the first transition state in the aqueous cleavage of the Si-O bond of Si-OH at a corner of the cage Si4O6, whose other corners bear H (a cluster model of SiO2) by water (3 further explicit waters, in pure water, associative path; at this point: Si-O forms) was studied in B3LYP-D4/C-PCM, where its internuclear distance of the scissile Si–O bond to the leaving group equals 1.622 angstrom, its imaginary frequency (absolute value) equals 115 cm-1, its incipient Si–O bond length equals 2.321 angstrom and its entering group–reaction centre–leaving group angle equals 80 degrees.
Within ωB97X-D3(BJ), the gas-phase proton-transfer reaction SiH2(OCH3)2 + H2 → SiH3OCH3 + CH3OH is found to have a length of the reacting Si–O bond in the first reactant of 1.64 angstrom, a MBO of the reacting Si–O bond in reactant 1 of 1.16, a Hirshfeld charge of Si in the first reactant of 0.44 e, a r_H–H (reacting bond, reactant 2) of 0.76 angstrom and a MBO of the reacting H–H bond in reactant 2 of 1.00.
Within B3LYP-D4/C-PCM, TS3 (aq.) of Si-O bond hydrolysis in cluster Si(OH)F2-OSiH3 modelling SiO2 by neutral water (6 further explicit waters, in pure water, associative path; at this point: Si-O breaks and H transfer) is found to have an internuclear distance of the scissile Si–O bond to the leaving group of 2.203 angstrom and an imaginary frequency (absolute value) of 149 cm-1.
Within B3LYP-D4/C-PCM, the first intermediate in the aqueous cleavage of the Si-O bond of Si(OH)2-O in the ring Si(OH)2O(SiH2O)3 (a cluster model of SiO2) by HF2⁻ with NH4⁺ (3 further explicit waters, etchant at 1 mol/L, its parts already together, associative path; at this point: adduct) is found to have an internuclear distance of the scissile Si–O bond to the leaving group of 1.686 angstrom, an interatomic distance between Si and F in the new bond of 1.768 angstrom and an entering group–reaction centre–leaving group bond angle of 89 degrees.